Calculated properties

Task: estimate the HISS result for a silicon vacancy near the interface between SiO2 and Si(001) in model 3 (3.4 Å into the Si from interface 1) (remark: one site in one model; shallow levels aren't counted; a nearby site is lower; a lower state of another sort isn't counted; includes a wider rearrangement of the stack).
Answer: stable charge with the Fermi level at the VBM of Si 0.00 e and stable charge with the Fermi level at the CBM of Si -1 e

Q: What does r2SCAN give for an O vacancy with added 2 H near the interface of HfO2 on Si(001) (0.3 Å into the amorphous HfO2 from interface 1, the upper (001) face of Si against HfO2) (remark: one site in one model; shallow levels aren't counted; the passivant doesn't stay bonded at the defect; its depth differs with its charge)?
A: The stable charge with the Fermi level at the VBM of Si is 2 e and the stable charge with the Fermi level at the CBM of Si is 0.00 e.

Task: estimate the HSE06 result for a Si dangling bond (backed by three Si, a centre of the Pb family) near the interface of HfO2 on SiO2 on Si(110) (0.9 Å into the Si from interface 4, the lower (110) face of Si against SiO2) (remark: one site in one model; shallow levels aren't counted).
Answer: stable charge with the Fermi level at the VBM of Si 1 e and stable charge with the Fermi level at the CBM of Si -1 e

Task: estimate the TASK result for an O vacancy near the interface in Hf0.5Zr0.5O2/SiO2/Si(001) (4.7 Å into the amorphous Hf0.5Zr0.5O2 from interface 3, the second interface of SiO2 with Hf0.5Zr0.5O2, at a site bonded to 2 Hf + 1 Zr) (remark: one site in one model; shallow levels aren't counted; includes a wider rearrangement of the stack; a lower structure may be missing).
Answer: stable charge with the Fermi level at the VBM of Si 2 e and stable charge with the Fermi level at the CBM of Si 0.00 e